rhombohedral Al₄Ag₃ in R3, Alᵢ× defect, simulation box of 28 atoms by r²SCAN+SOC => electronic density of states near the Fermi level (within about 0.4 eV) 0.311 states/eV per atom
cubic In₂Y₆CO in Fm3̄m by DFT (LDA) => electronic density of states near the Fermi level (within about 0.4 eV) 0.401 states/eV per atom
orthorhombic Ga₂Sc₅Si in Fmmm, Ga_Si× defect, simulation box of 32 atoms by DFT-PBEsol (remark: doubtful: it relaxed to a cell whose proportions differ from the given one's by over 8%) => electronic density of states near the Fermi level (within about 0.4 eV) 1.116 states/eV per atom
rhombohedral SnSTe in R3m by v2-sregTM => electronic density of states near the Fermi level (within about 0.4 eV) 0.253 states/eV per atom
tetragonal Al₅Cu₂Ni₂Co in P4mm, Zn_Al defect (next to 6 Al, 4 Co and 4 Cu), on 1 of 20 sublattice sites by DFT-r2SCAN => electronic density of states near the Fermi level (within about 0.4 eV) 0.317 states/eV per atom, spin polarization P close to the Fermi level 2.16 %, maximum local spin moment 0.716 μ_B
tetragonal AuPtMg₂Ba in I4mm by mBEEF => electronic density of states near the Fermi level (within about 0.4 eV) 0.399 states/eV per atom
CaAu5 in P6/mmm by DFT-r2SCAN (remark: doubtful) => electronic density of states near the Fermi level (within about 0.4 eV) 0.359 states/eV per atom
triclinic Au₉Mg₂ in P1̄ by BLYP => electronic density of states near the Fermi level (within about 0.4 eV) 0.269 states/eV per atom